According to DFT-r2SCAN, tetragonal gadolinium vanadate (GdVO4) [P4/nbm] has an electron effective mass in the ab plane of 1.7 mₑ and a m_e*[001] of 1.1 mₑ. According to r²SCAN+rVV10, monoclinic C14H17NO3S [P2_1] has an electron effective mass along the a axis of 2.7 mₑ, an electron m* (∥ b) of 5.7 mₑ and an effective mass of electrons along the ab-plane normal of 38 mₑ. At the r²SCAN+rVV10 level, rhombohedral RbAuCl2 [R-3m] shows an electron effective mass in the ab plane of 1.0 mₑ and a m_e*[001] of 0.48 mₑ. According to DFT-r2SCAN, trigonal GaSnSbO6 [P-31c] has an electron effective mass in the ab plane of 0.22 mₑ and a m_e*[001] of 0.23 mₑ. According to r²SCAN+rVV10, C16H14N4O5 [P-1] has an electron effective mass at 4° from the a axis of 1.8 mₑ and an electron effective mass at 9° from the normal to the ac plane of 4.2 mₑ. At the r²SCAN+U+rVV10 level, trigonal Rb3AgMn2Br8 [P-3m1] shows an electron effective mass in the ab plane of 0.45 mₑ and a m_e*[001] of 0.56 mₑ. At the DFT-r2SCAN level, tetragonal Cu2CdO4 [I4_1/amd] shows an electron effective mass in the ab plane of 1.0 mₑ and a m_e*[001] of 45 mₑ. At the r²SCAN+U level, triclinic Na2FeSnF6 [P1] shows an effective electron mass at 10° to the ab-plane normal of 0.76 mₑ, an electron effective mass at 17° from the a axis of 0.92 mₑ and a conduction-band effective mass at 15° to the b direction of 0.94 mₑ. At the DFT-r2SCAN level, Ca7VN6 [Pbcn] shows an electron effective mass along the a axis of 4.3 mₑ, an electron m* (∥ b) of 4.6 mₑ and a m_e*[001] of 9.4 mₑ. According to r²SCAN+rVV10, triclinic C30H39N3O7 [P1] has an electron effective mass along the a axis of 5.2 mₑ and a conduction-band effective mass at 17° to the b direction of 33 mₑ. According to r²SCAN+rVV10, orthorhombic CsLi2Br3 [Pbcn] has an electron m* (∥ b) of 0.36 mₑ, an electron effective mass along the a axis of 0.36 mₑ and a m_e*[001] of 0.38 mₑ. At the r²SCAN+rVV10 level, orthorhombic LiRaP [Pnma] shows a m_e*[001] of 0.44 mₑ, an electron effective mass along the a axis of 0.51 mₑ and an electron m* (∥ b) of 0.56 mₑ. According to DFT-r2SCAN, tetragonal Sr2CuF6 [I4/mmm] has an electron effective mass in the ab plane of 3.9 mₑ. According to r²SCAN+U, triclinic Li2AlVO4 [P-1] has an electron mass 17° off the [1−1−1] direction of 8.9 mₑ and an electron mass 16° off the [1−11] direction of 17 mₑ. According to r²SCAN+rVV10, monoclinic Na(BF4)2 [C2/m] has an electron effective mass m_e* at 6° from c of 26 mₑ. According to DFT-r2SCAN, rhombohedral Na4Pm3SmS8 [R-3m] has an electron effective mass in the ab plane of 0.52 mₑ and a m_e*[001] of 0.72 mₑ.